Simulation summary

Calculations on the reaction Hf(NMe2)4 → C8H23HfN4* + H* (by C-H scission; Hf(NMe2)4 = tetrakis(dimethylamido)hafnium) at a full inhibitor layer of butanethiol (bound by BuSH → C4H9S* + ½ H2; 5.7 per nm²), less one molecule per cell, on clean (0001) facet of Ru (1.57 nm² surface unit cell) with r²SCAN+rVV10 (remark: not checked against measurements; a product has no bond to the surface, and might desorb) yield a reaction energy (from the separated reactants to the adsorbed products) of 0.46 eV.